Formula; Case; Method; Remark; ZPE-uncorrected reaction energy (electronic energies only) [eV]; Free energy change of the reaction at 200 °C, 1 bar of each gas [eV]; Free energy change of the reaction at 300 °C, 1 bar of each gas [eV]; Free energy change of the reaction at 400 °C, 1 bar of each gas [eV]
the reaction Ru(C2H5)Cp(CO)2(g) + 71/12 O3(g) → Ru(s) + 9 CO2(g) + 13/4 H2(g) + 7/4 H2O(g); -; rev-vdW-DF2; this method missed its lab check, putting depositions too far uphill; -44.16; -48.66; -49.53; -50.40
the reaction TiBr4(g) + 8 SiH2I2(g) → TiSi2(s) + 4 SiI4(g) + 2 SiBr2(g) + 8 H2(g); -; RPBE//rev-vdW-DF2; this method missed its lab check, putting depositions too far uphill; 3.45; 1.02; 0.58; 0.12
the reaction Mo(N(CH3)2)4(g) + 5/2 N2H4(g) → MoN(s) + 8 HCN(g) + 13 H2(g); -; r2SCAN+rVV10//rev-vdW-DF2; this method missed its lab check, putting depositions too far uphill; 13.14; -1.43; -3.78; -6.16
reaction Co(acac)3(g) + 2/3 Si3H8(g) → CoSi2(s) + 3 CH3CCH(g) + 6 CO(g) + 43/6 H2(g); acac: acetylacetonate; r2SCAN+rVV10//rev-vdW-DF2; this method missed its lab check, putting depositions too far uphill; 14.91; 3.11; 1.03; -1.06
reaction Co(tmeda)Cl2(g) + SiH4(g) → Co(s) + CH3N(CH3)CHCHN(CH3)CH3(g) + SiCl2(g) + 3 H2(g); tmeda: tetramethylethylenediamine; rev-vdW-DF2; this method missed its lab check, putting depositions too far uphill; 1.45; -0.90; -1.31; -1.72
the reaction 3 Al(CH3CH(CH2)CH3)3(g) + Ni(EtCp)2(g) → NiAl3(s) + 2 cyclo[C(CHCH3)CHCHCHCH](g) + 9 CH3C(CH2)CH3(g) + 11/2 H2(g); -; rev-vdW-DF2; this method missed its lab check, putting depositions too far uphill; 6.00; -4.30; -6.11; -7.93
the reaction 2 Ni(dmap)2(g) + 13 Al(CH3)2Cl(g) → Ni2Al3(s) + 7/2 Al(dmap)(CH3)2(g) + 1/2 Al(dmap)Cl2(g) + 6 Al(CH3)Cl2(g) + 13/2 C2H2(g) + 13 H2(g); dmap: 1-dimethylamino-2-propoxide; RPBE//rev-vdW-DF2; this method missed its lab check, putting depositions too far uphill; 10.93; 1.32; -0.18; -1.72
reaction Rh(acac)(cod)(g) + 67/6 O3(g) → Rh(s) + 13 CO2(g) + 19/2 H2O(g); acac: acetylacetonate, cod: 1,5-cyclooctadiene; r2SCAN+rVV10//rev-vdW-DF2; this method missed its lab check, putting depositions too far uphill; -88.31; -95.07; -96.55; -98.01
reaction Cu(s) + HI(g) → CuI(s) + 1/2 H2(g); -; r2SCAN+rVV10//rev-vdW-DF2; not checked against measurements; -0.72; -0.34; -0.27; -0.20
the reaction Ru(acac)2(CO)2(g) + Al(C2H5)3(g) → RuAl(s) + 3/2 CHCCCH(g) + 3 C2H4(g) + 6 CO(g) + 7 H2(g); acac: acetylacetonate; RPBE//rev-vdW-DF2; this method missed its lab check, putting depositions too far uphill; 14.42; 1.81; -0.37; -2.55
reaction 14 Mo2N(s) + Mo(CO)6(g) → 6 Mo2C(s) + 3 MoO2(s) + 14 MoN(s); -; r2SCAN+rVV10//rev-vdW-DF2; this method missed its lab check, putting depositions too far uphill; -14.26; -11.66; -11.09; -10.51
the reaction Ti(N(CH3)2)2Cl2(g) → 1/2 TiN(s) + C(s) + 1/2 TiCl4(g) + 3/4 N2(g) + 3 CH4(g); -; rev-vdW-DF2; this method missed its lab check, putting depositions too far uphill; -1.68; -3.88; -4.27; -4.66
reaction Ni(EtCp)2(g) + 2 SiH4(g) → NiSi2(s) + 2 cyclo[C(CHCH3)CHCHCHCH](g) + 5 H2(g); -; r2SCAN+rVV10//rev-vdW-DF2; this method missed its lab check, putting depositions too far uphill; 0.63; -2.10; -2.58; -3.08
reaction MoH2Cp2(g) + 26/3 O3(g) → Mo(s) + 10 CO2(g) + 6 H2O(g); -; r2SCAN+rVV10//rev-vdW-DF2; this method missed its lab check, putting depositions too far uphill; -70.15; -73.84; -74.72; -75.60
reaction 2 Al(CH3)3(g) + 1/2 [NiCl2]2(g) → Ni(s) + 2 Al(CH3)2Cl(g) + 2 CH3(g); -; optB88-vdW//rev-vdW-DF2; this method missed its lab check, putting depositions too far uphill; 0.29; -0.74; -0.92; -1.09
reaction ZrCpCl3(g) + 11/2 SiHCl3(g) + 5/2 H2(g) → ZrSi2(s) + 7/2 SiCl4(g) + 5/2 C2H4(g) + 11/2 HCl(g); -; optB88-vdW//rev-vdW-DF2; this method missed its lab check, putting depositions too far uphill; 5.85; 4.58; 4.27; 3.97